Simulation summary

compound; case; functional; remark; result
gas-phase reaction Rh(acac)(cod) + H2 → RhH(cod) + Hacac; acac: acetylacetonato, cod: 1,5-cyclooctadiene; CCSD(T)//PBE0-D3(BJ); "not checked against measurements; the saddle lies below the separated products; oxidative addition wasn't searched"; ΔH^‡ at 298 K for one step, referenced to isolated reactants 121.2 kJ mol⁻¹
fluorinated anatase TiO2(101) (10.3 F nm⁻²); ligand transfer F* + SiCl4 → Cl* + SiFCl3, which hands Cl to a top Ti atom (originally bonded to 4 O and 2 F), 1.16 nm² cell; transition-state theory on HSE06-D3(BJ)//r2SCAN+rVV10; r2SCAN+rVV10 missed its lab check on barriers; "log10 r (r in s⁻¹ per free site) from the gas phase at 1 Torr, 150 °C -12.0; log10 r (r in s⁻¹ per free site) from the gas phase at 1 Torr, 250 °C -9.6; log10 r (r in s⁻¹ per free site) from the gas phase at 1 Torr, 350 °C -7.9; log10 of the surface reaction rate constant in s⁻¹ at 150 °C, from the adsorbed state -6.1; log10 of the surface reaction rate constant in s⁻¹ at 250 °C, from the adsorbed state -2.8; log10 of the surface reaction rate constant in s⁻¹ at 350 °C, from the adsorbed state -0.5"
delafossite CoPdO2; r2SCAN structure; HSE06; -; "(ρ₀λ)_a, constant mean free path 15.8 ×10⁻¹⁶ Ω m²; c-axis ρ₀λ figure of merit in the constant-mean-free-path approximation 2370 ×10⁻¹⁶ Ω m²; ρ×λ figure of merit (constant mean free path, from the isotropic average of the conductivity tensor) 23.7 ×10⁻¹⁶ Ω m²"
bare Mo(110); "reaction [C6H17N2Si]* + MoCp2H2 → H* + [C6H17N2Si]MoH(C5H5)2* (MoCp2H2 = bis(cyclopentadienyl)dihydridomolybdenum) at a full inhibitor layer of bis(dimethylamino)dimethylsilane (bound by SiMe2(NMe2)2 → SiC6H17N2* + ½ H2; 2.0 per nm²), 1.54 nm² cell, gas at 10 Pa"; transition-state theory on r2SCAN+rVV10; "not checked against measurements; a structure isn't fully relaxed; from a constrained structure, not a true saddle; other bonds change too; with estimated vibrations"; "log10 of the frequency factor for reaction of the adsorbed molecule in s⁻¹ at 250 °C 11.9; log10 of the surface reaction rate constant relative to the adsorbed state, k in s⁻¹, T = 250 °C -17.6"
amorphous In-Ga-Zn oxide (In:Ga:Zn = 10:1:1); "O atom (bonded to 4 In; 3.43 Å from the defect) at an O vacancy (charge +2; the missing O was bonded to 3 In and 1 Zn; nearest metals Zn at 2.3 Å, In at 2.3 Å, In at 2.4 Å, In at 2.7 Å and Zn at 3.1 Å)"; r²SCAN; "not checked against measurements; a learned potential made the glass; without the cell's charged background, about 0.2 eV higher per unit of positive charge; with the core hole its sign may differ"; "initial-state oxygen 1s core-electron binding energy minus its mean value in the film without defects 0.44 eV; initial-state chemical shift of the O 1s XPS binding energy from the same atom's defect-free value 0.23 eV"
antipolar orthorhombic Pbca Hf0.5Zr0.5O2 with 3.12% uncompensated O vacancies on the O sites; stress-free, one quasi-random Hf16Zr16O62 cell; r2SCAN+rVV10; not checked against measurements; energy above the polar orthorhombic phase (Pca2_1) -18.8 meV per formula unit
α-cristobalite SiO2(101) with 4.9 single silanols per nm²; "F atom (in CF2; bonded to C; one of 2 alike) of reacted CF2 (turned into CHF2O (with OH from the slab, on Si)), coverage 0.61 per nm²"; r2SCAN ΔSCF on r2SCAN+rVV10 geometries; "its lab check passed, but had no case like this; other products may be lower"; F 1s XPS binding energy referred to the vacuum level of the surface before adsorption and calibrated to a single measured peak 692.45 eV
cyclo[C(CH2CH3)(O)CHCHCHCH]* + * → cyclo[C(CH2CH3)(O)CCHCHCH]* + H* over Ru(10-15); -; optB88-vdW//rev-vdW-DF2; the same calculation in rev-vdW-DF2 missed its lab check; E_a from the adsorbed reactant 0.65 eV